## C16H22Br2N2 (P-1)
r2SCAN+rVV10 results
electron effective mass: 8.10 m_0